Simulation summary

According to DFT-PBEsol, MoCu3 in P4/mmm, no. 123 (on the lattice of TaCu3) (remark: doubtful) has a resistivity from phonons at 300 K (along c) of 26.38 μΩ cm.
At the DFT (r2SCAN) level, Sc2PdCu in P4/mmm, no. 123 shows a resistivity from phonons at 300 K (along c) of 18.44 μΩ cm and an electrons' mean free path at 300 K of 5.566 nm.
At the DFT-PBEsol level, NiAs-type TiS shows a resistivity from phonons at 300 K (along c) of 32.21 μΩ cm, an electron-phonon coupling constant λ of 0.423 and an electrons' mean free path at 300 K of 5.229 nm.
At the DFT (r2SCAN) level, BaPdP in P6_3/mmc, no. 194 (on the lattice of BaCuP) (remark: doubtful) shows a resistivity from phonons at 300 K (along c) of 339.8 μΩ cm.
According to DFT (r2SCAN), T′-La2CuO4 in I4/mmm, no. 139 (+2% biaxial strain in the (001) plane) (remark: doubtful) has a resistivity from phonons at 300 K (along c) of 93990 μΩ cm.
At the DFT (r2SCAN) level, Pt3Rh in P-6m2 shows a resistivity from phonons at 300 K (along c) of 38.94 μΩ cm, an electron-phonon coupling constant λ of 0.751 and an electrons' mean free path at 300 K of 2.561 nm.
According to DFT-PBEsol, Ti2W3C2N3 in P-6m2, no. 187 (remark: doubtful) has a resistivity from phonons at 300 K (along c) of 294.1 μΩ cm.
According to DFT-PBEsol, NbW4MoC6 in P-6m2, no. 187 (remark: doubtful) has a resistivity from phonons at 300 K (along c) of 100.1 μΩ cm.
At the DFT-PBEsol level, YScCTe in P-6m2 (remark: doubtful) shows a resistivity from phonons at 300 K (along c) of 254.2 μΩ cm.
According to DFT-PBEsol, Zr4SnC2Se in P-6m2 (remark: doubtful) has a resistivity from phonons at 300 K (along c) of 53.69 μΩ cm.
According to DFT (r2SCAN), YZrSnC in P-3m1, no. 164 has a resistivity from phonons at 300 K (along c) of 458.6 μΩ cm.
At the DFT-PBEsol level, Sc4C2SbTe in P-6m2 (remark: doubtful) shows a resistivity from phonons at 300 K (along c) of 414.7 μΩ cm.
According to DFT-PBEsol, ordered Hf0.5Zr0.5B2 in P6/mmm, no. 191 (remark: doubtful: two programs disagree under PBEsol) has a resistivity from phonons at 300 K (along c) of 5.990 μΩ cm.
According to DFT-PBEsol, Y2NiIn in P4/mmm, no. 123 (remark: doubtful) has a resistivity from phonons at 300 K (along c) of 28.22 μΩ cm.
At the DFT-PBEsol level, TaW2NbP4 in P-6m2 (remark: doubtful) shows a resistivity from phonons at 300 K (along c) of 11.58 μΩ cm.
At the DFT (r2SCAN) level, ScZrSnC in P-3m1, no. 164 shows a resistivity from phonons at 300 K (along c) of 148.3 μΩ cm.
At the DFT (r2SCAN) level, V3WSi2C2 in P3m1, no. 156 (on the lattice of V3WAl2C2) (remark: doubtful) shows a resistivity from phonons at 300 K (along c) of 205.7 μΩ cm.
According to DFT (r2SCAN), Ti3WIn2 in P4/mmm, no. 123 (remark: doubtful) has a resistivity from phonons at 300 K (along c) of 257.0 μΩ cm.
According to DFT (r2SCAN), Ti2ZrZn3 in P4/mmm (on the lattice of Ti2NbZn3) has a resistivity from phonons at 300 K (along c) of 36.43 μΩ cm, an electron-phonon coupling constant λ of 0.475 and an electrons' mean free path at 300 K of 4.877 nm.
At the DFT (r2SCAN) level, Ti4SnC2Se in P-6m2 (remark: doubtful) shows a resistivity from phonons at 300 K (along c) of 72.13 μΩ cm.
At the DFT (r2SCAN) level, SrPdP in P6_3/mmc, no. 194 (remark: doubtful) shows a resistivity from phonons at 300 K (along c) of 796.7 μΩ cm.
At the DFT (r2SCAN) level, SrPdAs in P63/mmc (remark: doubtful: the k-mesh, or the interpolation on it, may be too coarse) shows a resistivity from phonons at 300 K (along c) of 695.3 μΩ cm.
According to DFT-PBEsol, ScTiB4 in P6/mmm, no. 191 (1 + 1 superlattice) (remark: doubtful: two programs disagree under PBEsol) has a resistivity from phonons at 300 K (along c) of 7.420 μΩ cm.
At the DFT (r2SCAN) level, YNi2In4 in I4/mmm, no. 139 shows a resistivity from phonons at 300 K (along c) of 78.67 μΩ cm, an electron-phonon coupling constant λ of 0.665 and an electrons' mean free path at 300 K of 2.919 nm.